At the HSE level, Y6As5Bi [C2/m, monoclinic] (remark: doubtful: it includes the strain energy of another functional's geometry) shows a formation energy of -1.68 eV/atom.

At the r²SCAN level, YAlSi [P31m, trigonal] shows a density of states within about 0.4 eV of the Fermi level of 0.376 states/eV per atom.

According to optPBE-vdW, a (10-10)-oriented surface of Sc2Zn2O5 [P-3m1, trigonal] (5.5 Å film) has an electron affinity of 4.78 eV.

At the TM level, Ta2HfVC3 [P1, triclinic] shows a density of states within about 0.4 eV of the Fermi level of 0.409 states/eV per atom.